Computed values

* NaCl-type barium monosulfide(110) surface, 13.7 Å film: PET-MAD-S 1.6 (machine-learned potential) specific surface energy 0.7 J/m²
* EuMnCoAs2 [I-4m2], (100) surface, 3.9 Å film: DFT-PBEsol (remark: doubtful) specific surface energy 1.3 J/m²
* CoWP(010) surface [Pnma, #62], 7.5 Å film: DFT (LDA) (remark: doubtful: it includes the strain energy of another functional's geometry) specific surface energy 3.0 J/m²
* bismuth antimonide(11-20) surface [R3m, #160], 4.4 Å film: DFT (LDA) specific surface energy 0.4 J/m²
* LiCdPtSn(110) surface [F-43m, #216], 6.9 Å film: DFT-PBEsol specific surface energy 0.8 J/m²
* Ga$_{2}$NAs(100) surface [Pmn2$_{1}$, #31], 5.4 Å film: PBEsol+D3(BJ) (remark: doubtful: it includes the strain energy of another functional's geometry) specific surface energy 1.2 J/m²
* hcp Ru [P63/mmc], (0001) surface, 12.9 Å film: MACE-MPA-0 (machine-learned potential) specific surface energy 2.7 J/m²
* MgZr$_{2}$TiBi$_{2}$(100) surface [Immm, #71], 8.3 Å film: DFT-PBE specific surface energy 0.9 J/m²
* InAlCTe(11-20) surface [R3m, #160], 7.7 Å film: DFT-PBE (remark: doubtful: it includes the strain energy of another functional's geometry) specific surface energy 0.6 J/m²
* MnP-type platinum monogermanide(010) surface, 9.2 Å film: DFT-PBE (remark: doubtful: it includes the strain energy of another functional's geometry) specific surface energy 1.1 J/m²
* theta-Al2Cu [I4/mcm], (101) surface, 5.6 Å film: PET-MAD-S 1.6 (machine-learned potential) specific surface energy 1.2 J/m²
* InScO$_{3}$(100) surface [C2/m, #12], 17.2 Å film: DFT-PBEsol specific surface energy 1.0 J/m²
* α-trilithium nitride(10-10) surface, 9.4 Å film: DFT (r2SCAN) (remark: doubtful: it includes the strain energy of another functional's geometry) specific surface energy 0.6 J/m²
* HgGeSe$_{2}$(100) surface [Pmn2$_{1}$, #31], 7.8 Å film: DFT-PBEsol specific surface energy 0.4 J/m²
* face-centered cubic palladium(111) surface, 17.9 Å film: DFT (r2SCAN) (remark: doubtful: it includes the strain energy of another functional's geometry) specific surface energy 1.5 J/m² [lab value: Pd (fcc, Fm-3m): mean surface energy = 2.1 J/m²]
* AgCuAl(100) surface [C2/m, #12], 13.1 Å film: EAM (force field) specific surface energy 1.4 J/m²
* CuZnS$_{2}$(11-20) surface [P3m1, #156], 9.4 Å film: DFT (r2SCAN) (remark: doubtful: it includes the strain energy of another functional's geometry) specific surface energy 0.5 J/m²
* rocksalt lead monosulfide(001) surface, 5.9 Å film: MACE-MPA-0 (machine-learned potential) specific surface energy 0.1 J/m²
* ordered Ta$_{0.5}$Nb$_{0.5}$P(010) surface [Pmm2, #25], 8.3 Å film: DFT-PBEsol specific surface energy 3.1 J/m²
* Ba3Sc2O6 [I4/mmm], (101) surface, 8.1 Å film: DFT-PBEsol specific surface energy 0.7 J/m²
* PbSiGe$_{2}$(11-20) surface [R3m, #160], 8.3 Å film: DFT-PBE (remark: doubtful: it includes the strain energy of another functional's geometry) specific surface energy 0.6 J/m²
* PtNiGeSi [Pmn21], (100) surface, 3.6 Å film: DFT-PBE specific surface energy 1.1 J/m²
* tellurium-I(10-11) surface, 5.3 Å film: TPSS (remark: doubtful: it includes the strain energy of another functional's geometry) specific surface energy 0.4 J/m²
* yttrium orthoniobate(001) surface [P2/c, #13], 7.9 Å film: DFT-PBEsol specific surface energy 1.0 J/m²